{"formula": "CuNi4Ti", "sg": "F-43m", "xc": "LAK", "DOS within ~0.4 eV of EF [states/eV per atom]": 0.667}